Q: What does DFT-r2SCAN give for Lu₂PtSi₂ in C2/m?
A: The modulus of rigidity (G) is 66 GPa and the Young's modulus (Y) is 168 GPa.

Task: estimate the r²SCAN+rVV10 result for Mg₂CdTeSe₂ in Cmc2₁.
Answer: modulus of rigidity (G) 15 GPa and Young's modulus (Y) 40 GPa

Q: What does r²SCAN (on a learned potential's structures, which DFT didn't relax again where its forces were small, with any size correction from that potential's own relaxations) give for MnIrO₄ in I4₁md (remark: here with no correction for the supercell's size)?
A: The O vacancy migration barrier along the lowest-energy path is 1.78 eV.

Q: What does r²SCAN+rVV10 give for Na₂BSO₄F₃ in P1̄?
A: The ΔHf is -2.47 eV/atom.